r²SCAN+rVV10 predicts that tetragonal Mn₃Ni₂ (P4/mmm) (remark: doubtful: it includes the strain energy of another functional's geometry) has an E_f of -0.21 eV atom⁻¹.
DFT-PBEsol gives cubic RuRh₃ (Pm3̄m) an E_f of 0.03 eV atom⁻¹.
PET-OMat-S+D3(BJ) (machine-learned potential) gives orthorhombic BaPdS₂ (Cmcm) an E_f of -1.31 eV atom⁻¹.
optB86b-vdW predicts that hexagonal Ba₅Zn₃Cd₃ (P6̄m2) (remark: doubtful: it includes the strain energy of another functional's geometry) has an E_f of -0.25 eV atom⁻¹.
SG4 predicts that orthorhombic CdHgAsBr (Pmma) (remark: doubtful: it includes the strain energy of another functional's geometry) has an E_f of -0.31 eV atom⁻¹.
DFT-PBEsol gives In2Al5GaP6Sb2 (Cm) an E_f of -0.28 eV atom⁻¹.
DFT-HSE06 predicts that Sr4Sn2Sb3P (Cm) has an E_f of -0.80 eV atom⁻¹.
WC predicts that cubic ZrTaNi₄ (F4̄3m) (remark: doubtful: it includes the strain energy of another functional's geometry) has an E_f of -0.32 eV atom⁻¹.
DFT-r2SCAN predicts that tetragonal ScV₂Ga₄ (I4/mmm) has an E_f of -0.48 eV atom⁻¹.
DFT-PBEsol gives hexagonal Cu₅In (P6̄2m) an E_f of 0.01 eV atom⁻¹.
r²SCAN+rVV10 predicts that Sr3Au2In7 (C2/m) has an E_f of -0.51 eV atom⁻¹.
PET-OMat-S (machine-learned potential) gives monoclinic Ti₇PtAg₄ (C2/m) an E_f of -0.07 eV atom⁻¹.
SCAN+rVV10 gives rhombohedral LaAuO (R3̄m) (remark: doubtful: it includes the strain energy of another functional's geometry) an E_f of -2.45 eV atom⁻¹.
MACE-MPA-0 (machine-learned potential) gives orthorhombic AlGaSiO₅ (Cmc2₁) an E_f of -2.63 eV atom⁻¹.
DFT-PBEsol predicts that triclinic Pd₁₃Sn₂ (P1̄) has an E_f of -0.31 eV atom⁻¹.
r²SCAN+rVV10 gives a sheet of MoReS4 (Pmmn) (1 layer) (remark: doubtful: it includes the strain energy of another functional's geometry) an E_f of -0.66 eV atom⁻¹.